First-principles data

Compound  Symmetry  System  Theory  Remark  Result
hexagonal La2O3  P-3m1, trigonal  Mn-for-La substitution (Mn_La), total spin moment of 1 μB in the +3 charge state and 2 μB in the +2 charge state  DD-r²SCAN  the spin is unsure; may be a broken-symmetry spin state; such values missed their lab check  E_em for electron capture at q = +3 (vertical, if radiative) 3.81 eV
InGaZnO4 with an amorphous structure  -  Ga atom (bonded to 4 O at 1.80 to 1.87 Å), quenched, defect-free, sample ID 3  HSE06 on r²SCAN geometries  such values missed their lab check; a learned potential made the glass  ⁷¹Ga quadrupole coupling constant (C_Q) 17.1 MHz
vacuum-separated HfO2 (110) slab containing 2 cation planes and constructed from the tetragonal structure (space group P42/nmc)  -  hkl relative to a 3.6 Å × 3.6 Å × 5.2 Å cell, unpassivated, symmetry enforced  HSE06 on r²SCAN+rVV10 geometries  this method missed its lab check; keeps its phase only while its symmetry is held; the k-mesh can miss a band edge  average bulk-referenced IP of the two surfaces 8.40 eV
amorphous ternary oxide containing indium and zinc in a mole ratio of 1 to 3  -  O atom (bonded to 2 In and 2 Zn; 3.95 Å from the defect) at an O vacancy (charge +2; the missing O was bonded to 1 In and 3 Zn; nearest metals Zn at 2.0 Å, Zn at 2.3 Å, In at 2.6 Å, Zn at 2.7 Å and Zn at 3.3 Å)  HSE06 on r²SCAN geometries  such values missed their lab check; a learned potential made the glass; the sign means little, as η is near 1  oxygen-17 quadrupolar coupling C_Q -2.68 MHz